Simulation summary

Compound	Case	Functional	Remark	Result
amorphous InGaZnO4 (cooled at 3 K/ps)	O atom (bonded to 3 Ga; 2.72 Å from the defect) at interstitial H (charge +1; as a hydroxyl; nearest metals In at 2.3 Å, Zn at 2.4 Å, Zn at 2.4 Å, Ga at 2.7 Å and In at 2.8 Å)	LAK on r2SCAN geometries	such values missed their lab check; a learned potential made the glass; includes a lasting rearrangement of the glass	¹⁷O NMR quadrupolar coupling parameter C_Q 4.80 MHz
In-Ga-Zn oxide (amorphous, 1:3:2 metal atomic ratio)	O atom (bonded to 1 In, 1 Ga and 1 Zn; 3.93 Å from the defect) at interstitial H (charge +1; as a hydroxyl; nearest metals Ga at 2.4 Å, Zn at 2.5 Å, Zn at 2.8 Å, Zn at 2.9 Å and Zn at 2.9 Å)	r2SCAN meta-GGA	such values missed their lab check; a learned potential made the glass	¹⁷O NMR quadrupolar coupling parameter C_Q 4.95 MHz; EFG asymmetry parameter η 0.42
In-Ga-Zn oxide (amorphous, 2:1:1 metal atomic ratio)	O atom (bonded to 1 In and 2 Ga at 1.84 to 2.19 Å), pristine structure from quench run 6	HSE06 on r2SCAN geometries	such values missed their lab check; a learned potential made the glass	¹⁷O NMR quadrupolar coupling parameter C_Q 5.33 MHz
In-Ga-Zn oxide (amorphous, 3:2:1 metal atomic ratio)	O atom (bonded to 1 In and 2 Ga; to 1 In, 2 Ga and 1 Zn without the defect; 3.16 Å from the defect) at interstitial H (charge -1; as a hydroxyl; nearest metals Zn at 2.5 Å, Ga at 2.5 Å, In at 2.7 Å, In at 2.8 Å and Ga at 3.0 Å)	LAK on r2SCAN geometries	such values missed their lab check; a learned potential made the glass; metals trap two of the electrons, and in HSE06 such forms are almost never as stable as charge +1	¹⁷O NMR quadrupolar coupling parameter C_Q 4.95 MHz
amorphous In-Ga-Zn oxide (In:Ga:Zn = 2:1:2)	O atom (bonded to 3 In and 1 Zn at 1.97 to 2.35 Å), defect-free, quenched sample 3	r2SCAN with semicore states	such values missed their lab check; a learned potential made the glass	¹⁷O NMR quadrupolar coupling parameter C_Q 2.88 MHz
In-Ga-Zn oxide (amorphous, 1:1:2 metal atomic ratio)	O atom (bonded to 2 In and 2 Zn at 2.02 to 2.23 Å), pristine structure from quench run 4	LAK on r2SCAN geometries	such values missed their lab check; a learned potential made the glass; the sign means little, as η is near 1	¹⁷O NMR quadrupolar coupling parameter C_Q -1.84 MHz
amorphous ternary oxide containing indium and zinc in a mole ratio of 1 to 3	O atom (bonded to 1 In and 4 Zn; to 1 In and 3 Zn without the defect; 3.77 Å from the defect) at an O vacancy holding one H (charge +1; as H on metal; the missing O was bonded to 2 In and 2 Zn; nearest metals In at 2.1 Å, Zn at 2.2 Å, In at 2.5 Å, Zn at 2.7 Å and Zn at 2.7 Å)	r2SCAN meta-GGA	such values missed their lab check; a learned potential made the glass	¹⁷O NMR quadrupolar coupling parameter C_Q 3.60 MHz; EFG asymmetry parameter η 0.55
amorphous Ga2O3	O atom (bonded to 3 Ga; 2.68 Å from the defect) at an O vacancy holding one H (charge -1; as H on metal; the missing O was bonded to 3 Ga; nearest metals Ga at 1.7 Å, Ga at 1.9 Å, Ga at 2.2 Å, Ga at 2.7 Å and Ga at 3.2 Å)	HSE06 on r2SCAN geometries	such values missed their lab check; a learned potential made the glass; metals trap two of the electrons, and in HSE06 such forms are almost never as stable as charge +1	¹⁷O NMR quadrupolar coupling parameter C_Q 5.96 MHz
amorphous In2O3	O atom (bonded to 4 In; 3.36 Å from the defect) at an O vacancy holding one H (charge +1; as H on metal; the missing O was bonded to 3 In; nearest metals In at 2.0 Å, In at 2.2 Å, In at 2.5 Å, In at 3.2 Å and In at 3.7 Å)	HSE06 on r2SCAN geometries	such values missed their lab check; a learned potential made the glass	¹⁷O NMR quadrupolar coupling parameter C_Q -1.99 MHz
amorphous In-Ga-Zn oxide (In:Ga:Zn = 3:1:2)	O atom (bonded to 3 In and 1 Zn at 1.92 to 2.25 Å), defect-free, quenched sample 6	r2SCAN meta-GGA	such values missed their lab check; a learned potential made the glass	¹⁷O NMR quadrupolar coupling parameter C_Q -1.97 MHz; EFG asymmetry parameter η 0.81
In-Ga-Zn oxide (amorphous, 4:2:3 metal atomic ratio)	O atom (bonded to 3 In and 1 Zn; 3.55 Å from the defect) at an O vacancy holding two H (charge +2; as one H on metal and a hydroxyl; the missing O was bonded to 2 In and 2 Ga; nearest metals Ga at 1.8 Å, Ga at 2.2 Å, In at 2.4 Å, In at 2.5 Å and Zn at 3.5 Å)	HSE06 on r2SCAN geometries	such values missed their lab check; a learned potential made the glass	¹⁷O NMR quadrupolar coupling parameter C_Q -1.41 MHz
In-Ga-Zn oxide (amorphous, 1:1:4 metal atomic ratio)	O atom (bonded to 4 Zn at 1.95 to 2.05 Å), pristine structure from quench run 3	r2SCAN meta-GGA	such values missed their lab check; a learned potential made the glass	¹⁷O NMR quadrupolar coupling parameter C_Q -2.00 MHz; EFG asymmetry parameter η 0.74
In-Ga-Zn oxide (amorphous, 5:1:3 metal atomic ratio)	O atom (bonded to 2 In and 2 Zn; 3.03 Å from the defect) at an O vacancy (charge +2; the missing O was bonded to 2 In, 1 Ga and 1 Zn; nearest metals In at 2.3 Å, In at 2.3 Å, Zn at 2.5 Å, Ga at 2.9 Å and In at 3.3 Å)	HSE06 on r2SCAN geometries	such values missed their lab check; a learned potential made the glass; the structure isn't a minimum in HSE06; includes a lasting rearrangement of the glass	¹⁷O NMR quadrupolar coupling parameter C_Q 2.06 MHz
amorphous ternary oxide containing indium and gallium in a mole ratio of 1 to 1	O atom (bonded to 1 In and 2 Ga at 1.86 to 2.13 Å), pristine structure from quench run 3	r2SCAN meta-GGA	such values missed their lab check; a learned potential made the glass	¹⁷O NMR quadrupolar coupling parameter C_Q 5.28 MHz; EFG asymmetry parameter η 0.25
In-Ga-Zn oxide (amorphous, 1:2:1 metal atomic ratio)	O atom (bonded to 1 In, 2 Ga and 1 Zn; 3.22 Å from the defect) at an O vacancy (charge +2; the missing O was bonded to 1 Ga and 3 Zn; nearest metals Zn at 2.2 Å, Zn at 2.4 Å, Ga at 2.7 Å, Zn at 2.9 Å and In at 3.5 Å)	LAK on r2SCAN geometries	such values missed their lab check; a learned potential made the glass	¹⁷O NMR quadrupolar coupling parameter C_Q 1.50 MHz
In-Ga-Zn oxide (amorphous, 10:1:1 metal atomic ratio)	O atom (bonded to 4 In at 2.11 to 2.35 Å) (the lower in coupling of 2 such), pristine structure from quench run 4	LAK on r2SCAN geometries	such values missed their lab check; a learned potential made the glass	¹⁷O NMR quadrupolar coupling parameter C_Q 2.30 MHz